Simulation summary

Q: What does PW6B95-D3(BJ)//ωB97X-D3(BJ) give for the silyl-transfer reaction ZnCl2 + SiHCl3 → Zn(SiCl3)Cl + HCl in the gas phase (remark: not checked against measurements)?
A: The enthalpy barrier at 298 K with respect to the free reactants on the singlet potential energy surface is 175.4 kJ mol⁻¹.

Q: What does r2SCAN-D4//ωB97X-D3(BJ) give for the homogeneous gas reaction in which RhCl(PF3) oxidatively adds HCl to afford RhHCl2(PF3) (remark: the same calculation in ωB97M-V missed its lab check on activation energies)?
A: The ΔH‡(298 K) relative to separated reactants on the triplet surface is -15.6 kJ mol⁻¹.